First-principles data

LDA on r2SCAN+rVV10 geometries gives a shorted capacitor of polar (Pca21) HfO2 (001) between Mo(110) electrodes (8 cation planes thick, bcc Mo strained to fit the film, abrupt single-domain model, polarization counted from cubic fluorite, with 1/2 H added for each outermost cation at its top interface, polarized toward the top interface) (remark: not checked against measurements; includes any change in the interface's reconstruction) an energy change from the stoichiometric interface, relative to H$_{2}$ at 0 K, uncorrected of -0.89 eV per H added. RPBE on r2SCAN+rVV10 geometries gives a ferroelectric Pca2_1 ZrO$_{2}$(111) film sandwiched between Ru(0001) electrodes under short-circuit conditions (6 cation planes thick, hcp Ru strained to fit the film, abrupt single-domain model, polarization counted from cubic fluorite, with 1/2 H added for each outermost cation at its top interface, polarized away from the top interface) (remark: not checked against measurements; includes any change in the interface's reconstruction) an energy change from the stoichiometric interface, relative to H$_{2}$ at 0 K, uncorrected of -0.08 eV per H added.